Calculated properties

We ran PET-OMAD-S+D3(BJ) (machine-learned potential) on zirconium silicon telluride in P4/nmm (-2% uniaxial deformation along [110]) and found that its energy relative to the unstrained cell is 4.417 meV/atom and its uniaxial stress, positive in tension is -3.503 GPa.
We ran PBE+U on RbFe₂F₇ in Cmmm and found that its formation energy is -2.72 eV per atom.
We ran PET-OMAD-S (machine-learned potential) on ordered Ba₀.₅Sr₀.₅Bi₃ in P4/mmm (-3% uniaxial deformation along [100]) and found that its energy relative to the unstrained cell is 3.186 meV/atom and its uniaxial stress, positive in tension is -1.051 GPa.
When lithium zinc thiophosphate in I-4 (biaxial ε∥ = -4.5%, (001) plane) is calculated with PBEsol, the static dielectric constant is 7.7.